Simulation summary

At the DFT-HSE06 level, Nb16CuPt (Cmmm) shows a calculated band gap of 0.00 eV.

At the MS-B86bl level, V₂GeO₆ (C2/m, #12) (spin-polarized, FM) shows a calculated band gap of 0.00 eV.

At the OFR2 level, CaSb₂RuO₆ (R3, #146) (ε_[0001] = -3%, uniaxial) shows a calculated band gap of 0.00 eV.

At the DFT-PBEsol level, BaSeBr (Immm, #71) shows a calculated band gap of 1.48 eV.

At the HISS level, Sr₂ZrSnO₆ (strontium zirconium tin oxide) (Pmm2, #25) shows a calculated band gap of 6.47 eV.

According to DFT-r2SCAN, intermetallic Ta₆V₆PdPt₃ (R3, #146) has a calculated band gap of 0.00 eV.

At the TPSS level, aluminum antimonide (AlSb) (R3̄m, #166) (under 2 GPa pressure) shows a calculated band gap of 0.00 eV. Measurements on AlSb (F-43m) at ambient pressure find a band gap of 1.65 eV (indirect).

According to DFT-r2SCAN, CeIrCoSi₂ (cerium iridium cobalt silicide) (I4̄m2, #119) has a calculated band gap of 0.00 eV.

According to GW (G0W0 from PBEsol), Zr₃TiO₈ (zirconium titanium oxide) (P4̄3m, #215) (under 2.5 GPa pressure) has a calculated band gap of 5.43 eV.

According to DFT-HSE06, tetragonal SrHfO3 (I4/mcm) (+1.5% uniaxial strain along [110]) has a calculated band gap of 5.58 eV. In the lab, unstrained SrHfO3 (cubic perovskite, Pm-3m) shows a band gap of 6.1 eV.

According to DFT-r2SCAN, Cu₂MgCl₄ (copper magnesium chloride) (Aem2, #39) has a calculated band gap of 1.63 eV.

At the DFT-r2SCAN level, Na₂AgP (sodium silver phosphide) (Cmcm, #63) shows a calculated band gap of 0.98 eV.